Simulation summary

[r2SCAN on HSE06 geometries] monoclinic gallium oxide, O self-interstitial complexed with the O self-interstitial, charge +1, spin 1/2, about C1 symmetry, nucleus: O with 3 Ga at 1.84 to 1.94 Å, 2.69 Å from the atom with the most spin (remark: this charge is never the stable one; in a test radical the isotropic part was over 25% off the all-electron value): ¹⁷O hyperfine coupling (A_xx + A_yy + A_zz)/3 = -2.72 MHz, electron–nuclear dipolar coupling constant T for ¹⁷O (A∥ = A_iso + 2T) = -3.49 MHz
[r2SCAN meta-GGA] amorphous InGaZnO4, Ga atom (bonded to 4 O; 3.45 Å from the defect) at an O vacancy (charge 0; the missing O was bonded to 1 In and 3 Zn; nearest metals In at 1.6 Å, Zn at 1.8 Å, Zn at 2.2 Å, Zn at 2.6 Å and In at 3.2 Å) (remark: not checked against measurements; a learned potential made the glass; with the core hole its sign may differ): Ga 1s BE shift (initial state only) vs. mean Ga BE of the defect-free film = 0.02 eV, initial-state Ga 1s core-level binding energy shift relative to the same atom in the defect-free structure = 0.03 eV
[r2SCAN+rVV10] amorphous HfO₂ surface with an OH density of 6.7 nm⁻², reaction O-H* + Ru(tmm)(CO)3 → O-Ru(CO)3(tmm·H)* (Ru(tmm)(CO)3 = tricarbonyl(trimethylenemethane)ruthenium) at a full inhibitor layer of acetic acid (bound by AcOH + OH* → C2H3O2* + H2O; 6.7 per nm²), less one molecule per cell,, surface cell area 1.19 nm² (remark: not checked against measurements; a surface atom is drawn up, over an unknown barrier; one patch of a glass that a learned potential made): reaction energy to the adsorbed products, relative to the separated reactants = 0.50 eV
[HSE06 hybrid DFT] vacancy on an O site in a stack of m-HfO₂(010) with TiN(001) electrodes on both sides, in monoclinic HfO₂, 4.3 Å from the outermost electrode layer at interface 1, site with 3 Hf nearest neighbours, areal density 9.4×10¹³ cm⁻² (remark: one site in one model; not checked against measurements): E^f at E_F of the metal electrode, vs. O₂ molecules = 5.98 eV, scavenging energy of this site's O into the electrode onto an inner N site, the displaced N moving towards or into the interface (negative if favorable) = 6.35 eV, oxygen scavenging energy of this site, with the O filling an existing N vacancy of the electrode (negative = favorable) = 1.97 eV, energy to move O from this site to the nearer interface (negative if favorable) = 0.13 eV
[r2SCAN+rVV10//rev-vdW-DF2] CO loss from cyclo[C(CCO)CCHCHCH]* on Rh(211) to give cyclo[C(C)CCHCHCH]* and CO* (remark: not checked against measurements; the slab's lower magnetic state isn't used): reaction energy with each species adsorbed separately = -0.76 eV
[scalar-relativistic CCSD(T)] neutral C atom interacting with a neutral Ge atom in vacuum, unrestricted formalism, lowest electronic state obtained (remark: unlike r2SCAN's): number of unpaired electrons (n_α − n_β) at r = 1.5 Å = 0.00
[RPBE//rev-vdW-DF2] reaction CoCp(CO)* → Co(CO)* + (Cp)* on Si-terminated CoSi2(111) (remark: this method puts whole depositions too far uphill): reaction energy with each species adsorbed separately = -0.45 eV
[ωB97M-V//ωB97X-D3(BJ)] gaseous C5Me5, name: pentamethylcyclopentadienyl radical: C 2p contribution to the hole orbital after ionisation without geometry relaxation = 89 %, H 1s contribution to the hole orbital after ionisation without geometry relaxation = 10 %, hole-orbital RMS radius (vertical ionisation) = 1.9 Å
[r2SCAN meta-GGA] cubic InP (indium phosphide) (F4̄3m, no. 216), fully relaxed (001)[100] shear deformation: separation of the indium–phosphorus neighbours most extended by the load when sheared to 0% strain = 2.558 Å, separation of the indium–phosphorus neighbours most extended by the load when sheared to 1.4% strain = 2.561 Å, separation of the indium–phosphorus neighbours most extended by the load when sheared to 3.5% strain = 2.568 Å, separation of the indium–phosphorus neighbours most extended by the load when sheared to 7% strain = 2.580 Å, separation of the indium–phosphorus neighbours most extended by the load when sheared to 10.5% strain = 2.594 Å, separation of the indium–phosphorus neighbours most extended by the load when sheared to 14% strain = 2.609 Å
[HSE06 (partly with r2SCAN force constants) + T-matrix and Boltzmann transport] 3C-silicon carbide (F4̄3m, no. 216), substitutional Ti impurity at the Si site, neutral defects, 1 × 10²⁰ cm⁻³, 300 K, RTA (remark: the same calculation in r2SCAN missed its lab check; may not be converged in the phonon mesh; from a small supercell, whose images affect the defect strongly): ν at 50% cumulative κ_L = 3.3 THz, Λ_ph at 50% cumulative κ_ph = 1000 nm
[r2SCAN ΔSCF on r2SCAN+rVV10 geometries] clean C54-TiSi₂(001), Si atom (bonded to 2 H and 2 N, and to Si of the surface) of intact adsorbed SiH2(NEt2)2, adsorbed at an areal density of 0.64/nm² (remark: not checked against measurements; the thin slab distorts; the surface is metastable, as it has a lower form; partly dissociated, with a bond stretched by over 18%): core-level Si 2p3/2 binding-energy shift (relative to Si bonded to 2 H and 2 N in gaseous SiH2(NEt2)2, after adding the adsorbate-free surface's work function) = -2.27 eV, initial-state part of the Si 2p3/2 shift (relative to Si bonded to 2 H and 2 N in gaseous SiH2(NEt2)2, after adding the adsorbate-free surface's work function) = 0.58 eV, final-state (screening) part of the Si 2p3/2 shift (relative to Si bonded to 2 H and 2 N in gaseous SiH2(NEt2)2, after adding the adsorbate-free surface's work function) = -2.85 eV
[r2SCAN-D4//ωB97X-D3(BJ)] gaseous ZrF4(PH3), name: tetrafluoro(phosphine)zirconium (remark: not checked against measurements): vertical ionization potential = 11.14 eV, adiabatic ionization potential (cation consists of loosely bound fragments) = 9.52 eV, adiabatic electron affinity = 0.51 eV, VDE of the anion = 1.39 eV